| Crystal | Space group | Case | Method | Remark | Result |
|---|---|---|---|---|---|
| BaNi2As2O8 | R-3 | on the lattice of BaNi2P2O8 | PBEsol | - | nearest-neighbor distance averaged over all atoms 1.834 Å; average As-site bond length (4 nearest neighbors) 1.714 Å |
| spinel CdY2Se4 | - | +2.25% shear strain between [110] and [001] | r2SCAN | - | nearest-neighbor distance averaged over all atoms 2.725 Å; shortest bond length from Se to its first coordination sphere 2.666 Å; d_max from Se to its first coordination shell 2.862 Å |
| WMoO4 | P-6m2 | +2% biaxial strain in the (0001) plane, other dimensions held | PBE+D3(BJ) | - | nearest-neighbor distance averaged over all atoms 2.057 Å; shortest bond length from Mo to its first coordination sphere 2.052 Å; d_max from Mo to its first coordination shell 2.052 Å |
| CsKBr2 | P-3m1 | +1.5% biaxial strain in the (0001) plane, other dimensions held | PBEsol | - | nearest-neighbor distance averaged over all atoms 3.420 Å; shortest bond length from K to its first coordination sphere 3.362 Å; d_max from K to its first coordination shell 3.362 Å |
| Mg3Zn4O7 | Imm2 | +2.25% shear strain between [010] and [100] | PBEsol | - | nearest-neighbor distance averaged over all atoms 1.968 Å; shortest bond length from Mg to its first coordination sphere 1.962 Å; d_max from Mg to its first coordination shell 1.975 Å |
| Cd4SeSTe2 | Pm | +2.4% biaxial strain in the (001) plane, other dimensions held | r2SCAN | - | nearest-neighbor distance averaged over all atoms 2.693 Å; shortest bond length from S to its first coordination sphere 2.591 Å; d_max from S to its first coordination shell 2.684 Å |
| LiNiO2 | P4/mmm | +1.5% biaxial strain in the (110) plane, other dimensions held | PBE | - | nearest-neighbor distance averaged over all atoms 1.947 Å; shortest bond length from Li to its first coordination sphere 1.947 Å; d_max from Li to its first coordination shell 2.079 Å |
| Mn2Fe2Co | Cm | +3.6% biaxial strain in the (001) plane, other dimensions held | PBEsol | doubtful | nearest-neighbor distance averaged over all atoms 2.440 Å; shortest bond length from Fe to its first coordination sphere 2.445 Å; d_max from Fe to its first coordination shell 2.540 Å |
| NiCo2B | Pnma | +2.25% biaxial strain in the (001) plane, other dimensions held | PBEsol | - | nearest-neighbor distance averaged over all atoms 2.037 Å; shortest bond length from Ni to its first coordination sphere 2.031 Å; d_max from Ni to its first coordination shell 2.060 Å |
| Mg2Cd | Fm-3m | on the lattice of Mg2Sn | PBEsol | - | nearest-neighbor distance averaged over all atoms 2.919 Å; average Cd-site bond length (8 nearest neighbors) 2.919 Å |
| Mn6IrFeN2 | Fm-3m | +2.4% biaxial strain in the (001) plane, other dimensions held | PBE | doubtful | nearest-neighbor distance averaged over all atoms 2.051 Å; shortest bond length from Mn to its first coordination sphere 1.871 Å; d_max from Mn to its first coordination shell 1.916 Å |
| TaMoN2 | P-6 | +3% uniaxial strain along [11-20], other dimensions held | PBEsol | - | nearest-neighbor distance averaged over all atoms 2.072 Å; shortest bond length from Ta to its first coordination sphere 2.143 Å; d_max from Ta to its first coordination shell 2.183 Å |
| InBNP | P3m1 | on the lattice of GaBNP | PBE | - | nearest-neighbor distance averaged over all atoms 1.753 Å; average In-site bond length (3 nearest neighbors) 2.063 Å |
| LaLuTa2O8 | C2 | -3.6% biaxial strain in the (100) plane, other dimensions held | PBEsol | - | nearest-neighbor distance averaged over all atoms 1.956 Å; shortest bond length from O to its first coordination sphere 1.855 Å; d_max from O to its first coordination shell 1.943 Å |
| Mg2Pb3S4Se | Imm2 | +0.75% shear strain between [001] and [100] | PBEsol | - | nearest-neighbor distance averaged over all atoms 2.732 Å; shortest bond length from S to its first coordination sphere 2.572 Å; d_max from S to its first coordination shell 2.903 Å |
| SiO2 | Fddd | +1% biaxial strain in the (001) plane, other dimensions held | PBEsol | - | nearest-neighbor distance averaged over all atoms 1.623 Å; shortest bond length from Si to its first coordination sphere 1.619 Å; d_max from Si to its first coordination shell 1.631 Å |